Computed values

- InMe3 adsorbed on bare α-quartz SiO2(0001), closed by siloxane bridges, coverage 0.70 per nm², intact: rev-vdW-DF2//r²SCAN+rVV10 (remark: not checked against measurements) E$_{ad}$ (negative values indicate attraction to the surface) -0.44 eV
- Al-doped polar orthorhombic Hf$_{0.5}$Zr$_{0.5}$O$_{2}$ (Pca2₁) with Al on 6.25% of cation sites and charge-compensating vacancies on 1.56% of O sites, ε = -1% (biaxial), (001) film, Hf$_{15}$Zr$_{15}$Al$_{2}$O$_{63}$ SQS supercell, uniform P reversal along the tetragonal-mediated path: r²SCAN+rVV10 (remark: not checked against measurements; the tetragonal structure is distorted) ΔE$_{sw}$ (switching barrier) 57.0 meV per formula unit, end-point energy difference of the switching path (final minus initial) at fixed dopant arrangement 41.2 meV per formula unit, P$_{s}$ = ΔP/2 along the c axis 47.6 μC/cm²
- Mo (Im-3m), step along [001] on the (110) surface, unreconstructed, one layer high: r²SCAN+rVV10 on rescaled PBEsol geometries (remark: not checked against measurements; fitted to a few narrow terraces) A in the step energy per length β(w) = β$_{0}$ + A/w² (w = terrace width) -290 meV Å
- amorphous Al2O3 with 7.2 OH per nm², carrying the product of MoF6 → MoF5* + F* (with one of the surface's O pulled off it and onto the Mo in the product's settled form, so that the unit has no bond to the surface), reaction MoOF5* + H2 → MoHOF4* + HF, 1.11 nm² surface unit cell, gas-phase pressure of 10 Pa: transition-state theory on r²SCAN+rVV10 (remark: not checked against measurements; one patch of a glass that a learned potential made; the precursor's own reaction is doubtful; the slab has a lower form) log10 k in s⁻¹ for the product desorption step at 250 °C 11.2, log10 of the reactive uptake coefficient at 250 °C -17.9
- Gd,Nb-codoped polar orthorhombic ZrO$_{2}$ (Pca2₁) with 3.12% Gd and 3.12% Nb on the cation sites, zero stress, one Zr$_{30}$GdNbO$_{64}$ special quasirandom structure (SQS): r2SCAN meta-GGA tr(ε^S)/3 (static, relative) 26.6, ε$_{11}$^S (static, a = long axis) 22.3, b-axis static k value at fixed strain 28.8, low-frequency dielectric constant along [001], the polar axis, at constant strain 28.6
- Al$_{2}$SbAs (P$\bar{4}$m2), $\mathrm{Mg_{i}}$ defect, chemically ordered alloy, growth conditions giving the lowest formation energy, Δμ(Mg) = -0.5 eV with respect to elemental Mg: r²SCAN+rVV10 with HSE06 band edges (remark: a lower state may be missing; not checked against measurements) defect formation energy ΔH$_{D}$,q (q = +2, E$_{F}$ = E$_{V}$) -0.13 eV, defect formation energy ΔH$_{D}$,q (q = +1, E$_{F}$ = E$_{V}$) 1.06 eV, defect formation energy at mid-gap 1.21 eV
- loss of one H atom from adsorbed SiHCl$_{3}$ to the surface, forming SiCl$_{3}$* and H*, on Si-terminated MoSi$_{2}$(112) in the tetragonal phase: RPBE//rev-vdW-DF2 (remark: not checked against measurements) surface reaction energy ΔE, each adsorbate in its own cell -1.19 eV
- β-Ga2O3 (C2/m), interstitial Li, charge +1, no free-carrier scattering, 1e20 defects/cm³: PBEsol (partly with r²SCAN force constants) + T-matrix and Boltzmann transport (remark: the same calculation in r2SCAN missed its lab check on dopants that give free carriers; the defect's scattering is probably a little low; the longest shear waves are probably too slow) mean phonon relaxation rate due to defect scattering at 1 THz 0.28 ns⁻¹
- In$_{3}$AlAs$_{4}$ (P$\bar{4}$3m), $\mathrm{P_{i}}$ defect, ordered alloy: DD-RSH-CAM P–As nearest-neighbour bond length for charge +3 2.48 Å, P–As nearest-neighbour bond length for charge +1 2.33 Å, P–As nearest-neighbour bond length for charge 0 2.28 Å, P–Al nearest-neighbour bond length for charge -1 2.26 Å
- adsorbed ClF$_{3}$ on clean RuAl(110), coverage 1.00 per nm², reacted: split into Cl (on Al and Ru), F (on Al and Ru) and 2 × F (on Al), 3 Cl-F bonds opened: rev-vdW-DF2 shortest F_ads–Al_surf bond distance 1.76 Å
- gas-phase silylation Si(CH3)3(N(CH3)2) + Si2H6 → CH3N(CH3)Si(CH3)2SiH3 + SiH3CH3: PBE0-D3(BJ)//ωB97X-D3(BJ) (remark: not checked against measurements) enthalpy change of the reaction at 298 K 8.6 kJ/mol
- reaction 3 Mo(CO)6(g) + 2 SiHCl3(g) → Mo3Si(s) + SiCl4(g) + 18 CO(g) + 2 HCl(g): rev-vdW-DF2 (remark: this method missed its lab check, putting depositions too far uphill) electronic reaction energy ΔE$_{r}$ 15.47 eV, free energy change of the reaction at 200 °C, 1 bar of each gas 3.68 eV, free energy change of the reaction at 300 °C, 1 bar of each gas 1.44 eV, free energy change of the reaction at 400 °C, 1 bar of each gas -0.77 eV
- Cl_O in amorphous In-Ga-Zn-O (In:Ga:Zn = 1:2:1), originally four-coordinate O site, 1.99 Å to Zn, 2.16 Å to In, 2.18 Å to Ga, 2.23 Å to In, Fermi level at the bottom of the conduction band, ½Cl$_{2}$ and ½O$_{2}$ as references: DD-PBE0 (remark: a learned potential made the glass; not checked against measurements; one site in one model) energy of formation for charge state +1 2.40 eV
- gas-phase reaction NbF5(NHMe2) → NbF5 + HNMe2: a collision-limit estimate on ωB97M-V//PBE0-D3(BJ) (remark: not checked against measurements) maximum possible log10 k∞ at 200 °C, k∞ in s⁻¹ 3.6, maximum possible log10 k∞ at 300 °C, k∞ in s⁻¹ 6.2, maximum possible log10 k∞ at 400 °C, k∞ in s⁻¹ 7.9
- beryllium-doped HfO$_{2}$, monoclinic P21/c polymorph, 3.12% cation-site substitution, 1.56% of O sites vacant as compensation, zero stress, one Hf$_{31}$BeO$_{63}$ special quasirandom structure (SQS): r²SCAN+rVV10 (remark: not checked against measurements) pseudocubic short-axis length 5.084 Å, intermediate pseudocubic lattice constant 5.174 Å, longest edge of the pseudocubic cell 5.270 Å
- gas-phase reaction MoOCl4 + SiH(OSiH3)3 → MoH(O)Cl3 + SiCl(OSiH3)3, second reactant: a molecular model of a hydride; surface modeled: silica: transition-state theory with Eckart tunneling on PBE0-D3(BJ)//ωB97X-D3(BJ) (remark: not checked against measurements; part of the path wasn't followed, so the barrier may be higher) base-10 logarithm of the limiting high-pressure rate constant k$_{∞}$ in cm³ molecule⁻¹ s⁻¹ at 100 °C -24.1, base-10 logarithm of the limiting high-pressure rate constant k$_{∞}$ in cm³ molecule⁻¹ s⁻¹ at 200 °C -22.4, base-10 logarithm of the limiting high-pressure rate constant k$_{∞}$ in cm³ molecule⁻¹ s⁻¹ at 300 °C -21.3, base-10 logarithm of the limiting high-pressure rate constant k$_{∞}$ in cm³ molecule⁻¹ s⁻¹ at 400 °C -20.4